[r²SCAN] SrInAsO [P63mc], (11-20) surface, ending in SrInAsO over SrInAsO, from the bulk band edges: electron affinity χ = 2.95 eV
[HSE] orthorhombic cesium calcium iodide(0 1 0), CsI termination above I, from the bulk band edges: electron affinity χ = 0.81 eV